Computed values

r2SCAN+U gives ZnFe<sub>3</sub>O<sub>2</sub>(PO<sub>4</sub>)<sub>2</sub> (P2<sub>1</sub>/m) a current spin polarization P (maximized over direction) of 0.0 %, a maximum altermagnetic spin splitting of 0.00 eV, an average altermagnetic (AM) splitting of opposite-spin bands of 0.000 eV and an E(lowest non-altermagnetic order) − E(lowest altermagnetic order) of -16.8 meV per magnetic atom. r2SCAN+U+rVV10 predicts that Cs<sub>2</sub>MnBr<sub>2</sub>Cl<sub>4</sub> (I4/mmm) has a current spin polarization P (maximized over direction) of 0.0 %, a maximum altermagnetic spin splitting of 0.00 eV and an average altermagnetic (AM) splitting of opposite-spin bands of 0.000 eV.